Simulation summary

compound & space group & system & functional & remark & result \\
\hline
Na5HBr3F & Cm & - & HSE06 hybrid DFT & without LO-TO splitting & top zone-centre optical mode 725 cm^-1 \\
rhombohedral Al$_2$CO (aluminum monoxycarbide) & #166 & at 12 GPa & r2SCAN meta-GGA & doubtful & lattice contribution to the c-axis thermal conductivity at 300 K 24.84 W/(m K) \\